DFT results

Crystal & Space group & Case & Theory & Remark & Result \\
\hline
Ni$_5$CoRh$_4$(100) surface & C2/m, #12 & thickness t = 6.4 Å & r²SCAN+rVV10 & - & work function 4.65 eV \\
VZrTe$_4$ & P2/m, #10 & - & HSE06+D3(BJ) & - & magnetic moment 0.26 μB per atom \\
PtSe & P4$_2$/m, #84 & Se$_{Pt}$ (q = 0) defect (site 1 of 3), Se-rich environment, 32 atoms per supercell & DFT (PBEsol) & - & formation energy 0.41 eV \\
CaPS$_3$ & P2$_1$/c, #14 & - & r²SCAN+rVV10 & - & computed widest gap near the Fermi level 3.546 eV; computed gap between filled and empty levels 3.546 eV \\
Fe2TlS2 & I4/mmm & - & DFT (r2SCAN) & - & density of states within about 0.4 eV of the Fermi level 0.441 states/eV per atom \\
Mo$_3$Rb$_2$As$_3$ & P$\bar{6}$m2, #187 & - & DFT (PBEsol) & - & density of states within about 0.4 eV of the Fermi level 0.540 states/eV per atom \\
AgPSe & Pnma & - & PET-MAD-S 1.6 (machine-learned potential) & - & volume 22.9 Å³ per atom \\
ordered SnSi$_{2.5}$Ge$_{1.5}$C$_2$ & P1, #1 & V$_{Si}$ (q = 0) defect (site 2 of 5), 28-atom supercell & DFT-LDA & - & density of states within about 0.4 eV of the Fermi level 0.144 states/eV per atom \\
A15 elemental chromium(001) surface & - & thickness t = 8.4 Å & DFT (r2SCAN) & - & mean distance to the nearest neighbour 2.306 Å; distance between the film's outermost nuclei 6.648 Å; shortest distance between two atoms 2.194 Å \\
Pd12Sn3Bi & P4/mmm & - & rev-vdW-DF2 & - & density of states within about 0.4 eV of the Fermi level 0.321 states/eV per atom \\
Sc$_7$YN$_8$ & P4/mmm, #123 & C$_{N}$ defect (site 3 of 5), doped with 12.5% carbon & DFT (PBEsol) & doubtful & net spin moment of the cell 0.161 μB; largest spin moment on one atom 0.063 μB \\
Al$_2$Ag$_2$Co(100) surface & I4mm, #107 & thickness t = 11.8 Å & r²SCAN+rVV10 & - & density of states within about 0.2 eV of the Fermi level 0.367 states/eV per atom; spin polarisation near the Fermi level -12.61 %; largest spin moment on one atom 1.822 μB \\
CoMoGe(001) surface & Pnma, #62 & thickness t = 3.5 Å & DFT (r2SCAN) & - & work function 4.48 eV \\
Zn$_4$BeS$_5$(11$\bar{2}$0) surface & R3m, #160 & thickness t = 3.7 Å & hybrid DFT (HSE06) & - & mean distance to the nearest neighbour 2.181 Å; distance between the film's outermost nuclei 2.273 Å; shortest distance between two atoms 2.001 Å \\
WC-type tantalum(III) nitride & - & Cd$_{Ta}$ defect, 1 in every 18 substituted & r²SCAN+SOC & - & substitution energy 5.62 eV \\
PdPt$_{14}$W & P4/mmm, #123 & V$_{Pt}$ (q = 0) defect (site 5 of 5), 32-atom supercell & DFT (r2SCAN) & - & mean outward shift of the defect site's first shell of neighbours -0.068 Å; largest shift of a host atom 0.116 Å \\
ordered Sn$_{0.125}$Si$_{0.875}$ & P2$_1$/m, #11 & V$_{Si}$ (q = 0) defect (site 6 of 7), 32-atom supercell & DFT-LDA & - & density of states within about 0.4 eV of the Fermi level 0.161 states/eV per atom \\
Ta$_4$N$_5$ & I4/m, #87 & - & hybrid DFT (HSE06) & - & density of states within about 0.4 eV of the Fermi level 0.149 states/eV per atom \\
CuSiO3 & Pmma & Li substituting for Si, 12.5% Li & optB86b-vdW+U & not the ground state & net spin moment of the cell 7.083 μB; largest spin moment on one atom 0.769 μB \\
In$_5$Ba$_3$ & P6$_3$/mmc, #194 & Pb$_{In}$ defect (3-fold site), 1 in every 20 substituted & DFT (PBEsol) & - & density of states within about 0.4 eV of the Fermi level 0.538 states/eV per atom \\
ilmenite-type zinc tin trioxide(0001) surface & R$\bar{3}$, #148 & thickness t = 18.7 Å & DFT (r2SCAN) & - & mean distance to the nearest neighbour 2.006 Å; distance between the film's outermost nuclei 16.78 Å; shortest distance between two atoms 1.889 Å \\
Bi$_2$Pb$_2$S$_5$ & P$\bar{3}$m1, #164 & - & r²SCAN+rVV10 & - & electron effective mass 0.25 electron masses \\
VZnInF$_6$(11$\bar{2}$0) surface & P312, #149 & thickness t = 10.7 Å & HISS & - & largest spin moment on one atom 1.650 μB \\
ordered TaMo$_{0.5}$W$_{0.5}$S$_4$ & Pmm2, #25 & - & r²SCAN+D3(BJ) & - & volume 18.7 Å³ per atom \\